Ti3SiC2 (P63/mmc), Mn on Si's site
functional: r²SCAN
Bader charge on Mn: -0.28 e
local magnetic moment on Mn: 3.56 μB
relaxation volume: 4.5 Å^3
minimum Mn-Ti distance: 2.75 Å
minimum Mn-Si distance: 2.85 Å

tantalum nitride (P-6m2, no. 187), vacancy-mediated migration of Mn, replacing nitrogen, with a nitrogen-site vacancy as its partner
functional: r²SCAN
QB(Mn, TS) from Bader charge analysis: -0.92 e
m_Mn at the TS: 0.18 μB
relaxation volume ΔV_rel at the transition state: 12.6 Å^3
minimum Mn-N distance at the transition state: 2.13 Å
minimum Mn-Ta distance at the transition state: 2.22 Å

one excess Mn atom in organosilicate low-k dielectric (SiCOH) with 1/4 of bridges as CH2, charge q = +1, average of all cells
functional: r²SCAN
remark: the glass is a bond-switching model
Bader charge of Mn in the initial state of the migration: 0.91 e
total spin moment at the initial state (IS) of the hop: 6 μB
Mn nearest-neighbor distance before migration: 2.22 Å
E_strain(IS) of the amorphous host, migration: 0.54 eV